optB88-vdW predicts that In2AlGa3As4Sb2 in P1, no. 1 (remark: doubtful: it includes the strain energy of another functional's geometry) has an enthalpy of formation of -0.25 eV/atom.

r2SCAN+rVV10 gives a sheet of In2ZrSe3 in P21/m (1 layer) an enthalpy of formation of -0.89 eV/atom.

HSE06 hybrid DFT predicts that Zr3TaPt2Ge4 in Cm, no. 8 has an enthalpy of formation of -0.84 eV/atom.

MS-B86bl gives Sr4SnP in P4/mmm, no. 123 (remark: doubtful: it includes the strain energy of another functional's geometry) an enthalpy of formation of -0.70 eV/atom.

RPA@r2SCAN gives V2SeS3H2 in Pm an enthalpy of formation of -0.66 eV/atom.

rev-vdW-DF2 gives NbW in Amm2, no. 38 (remark: doubtful: it includes the strain energy of another functional's geometry) an enthalpy of formation of -0.03 eV/atom.

PET-OMat-S (machine-learned potential) predicts that Nb2Mn3Al in P63/mmc has an enthalpy of formation of -0.29 eV/atom.

r2SCAN meta-GGA predicts that Ca4AlGa3O10 in C2, no. 5 has an enthalpy of formation of -2.83 eV/atom.